Simulation summary

Q: What does r²SCAN+rVV10 give for the (041) surface plane of HoErFeB6 [Pbam, No. 55] (non-spin-polarized)?
A: The surface energy is 2.67 J m-2.

Q: What does DFT-r2SCAN give for the (10-10) surface plane of YNbN2 [P6_3/mmc, No. 194]?
A: The surface energy is 2.07 J m-2.